B3LYP-D4/C-PCM predicts that the third intermediate in the aqueous cleavage of the Si-O bond of SiF3-OSiH3 (a cluster model of SiO2) by HF with HCl (3 further explicit waters, etchant at 1 mol/L, its parts already together, associative path; at this point: adduct) has a Si(central)–O(leaving) bond length of 1.896 Å.

RPBE//r2SCAN+rVV10 gives the reaction Cu* + HCl(g) + CNCH3(g) → CuCl(CNCH3)(g) + 0.5 H2(g) at the added Cu atom (originally bonded to 3 Cu) on (111) surface of copper with one adatom (surface unit cell of 1.37 nm²) (remark: not checked against measurements) an energy change of the overall reaction per etched atom of -1.44 eV.

HISS predicts that a defect pair of a Sb substitutional and N in an interstitial position (Sb_{Si}–N_{i}) in silicon (Si) (net spin moment: 0 μB for charge +2, 1 μB for charge +1) (remark: this method missed its lab check) has a (2+/+) thermodynamic transition level above the valence band edge of 0.32 eV and a (2+/+) thermodynamic transition level below the conduction band edge of 1.11 eV.

transition-state theory on optB88-vdW//r2SCAN+rVV10 gives the reaction O-H* + MoO2Cl2 → O-MoO2Cl* + HCl at a full inhibitor layer of trimethoxy(propyl)silane (bound by Si(nPr)(OMe)3 + H* → SiC5H13O2* + CH4O; 1.6 per nm²) on a-Ta2O5 with a surface OH coverage of 4.7 per nm² (1.27 nm² supercell, gas pressure 10 Pa) (remark: not checked against measurements; one patch of a glass that a learned potential made; the slab has a lower form; with estimated vibrations) an Arrhenius activation energy at 400 °C, relative to the adsorbed state of 0.66 eV, a base-10 logarithm of the unimolecular rate constant from the adsorbed state in s⁻¹ at 400 °C of 8.3, a lg(k_rev/s⁻¹), T = 400 °C of 10.1 and a log10 of the reaction probability at 400 °C of -2.5.